* K2Re3S6 in C2/c, no. 15: HSE theoretical direct band gap 2.28 eV, theoretical Eg (with SOC) 2.22 eV, theoretical smallest direct gap including spin–orbit coupling (SOC) 2.22 eV
* Yb5O4(SeO3)2Cl3 in C2/m, no. 12: HSE theoretical direct band gap 3.94 eV
* CaMnO2 in Pmmn: HSE theoretical direct band gap 3.92 eV
* SrTeS3 in P212121, no. 19: HSE theoretical direct band gap 2.41 eV, theoretical Eg (with SOC) 2.01 eV, theoretical smallest direct gap including spin–orbit coupling (SOC) 2.34 eV
* Tl(BF4)F in P-1: HSE theoretical direct band gap 4.09 eV, theoretical Eg (with SOC) 4.02 eV, theoretical smallest direct gap including spin–orbit coupling (SOC) 4.10 eV
* Mg(H2SO4)2(HSO4)2 in P21/c, no. 14: r2SCAN+rVV10 theoretical direct band gap 6.96 eV
* K3AlAs2 in P-1, no. 2: HSE theoretical direct band gap 1.16 eV, theoretical Eg (with SOC) 1.16 eV
* Sr2CeNpP4 in P2/m, no. 10: HSE theoretical direct band gap 0.93 eV
* Rb3UNp3Se8 in R-3m, no. 166: HSE theoretical direct band gap 1.83 eV
* C7H10S2 in Fdd2, no. 43: HSE theoretical direct band gap 4.85 eV, theoretical Eg (with SOC) 4.74 eV
* K2Zn2TeO6 in C2/m, no. 12: HSE theoretical direct band gap 4.11 eV, theoretical Eg (with SOC) 4.03 eV, theoretical smallest direct gap including spin–orbit coupling (SOC) 4.11 eV
* V4O5F7 in P1: HSE theoretical direct band gap 2.64 eV